DFT results

Si: silicon with 1 Au, 2 C and 2 H added, and 2 Si removed, structure 3a953e
functional: DFT (r2SCAN)
energy change from the start: -0.52 eV